compound, system, theory, remark, ¹⁷O quadrupolar coupling constant C_Q [MHz]
amorphous In-Ga-O with In:Ga = 1:5, "O atom (bonded to 3 Ga; 2.98 Å from the defect) at an O vacancy holding two H (charge +2; as one H on metal and a hydroxyl; the missing O was bonded to 1 In and 2 Ga; nearest metals Ga at 1.8 Å, Ga at 1.9 Å, In at 2.5 Å, Ga at 3.2 Å and Ga at 3.6 Å)", LAK on r²SCAN geometries, "such values missed their lab check; a learned potential made the glass; the sign means little, as η is near 1", -4.66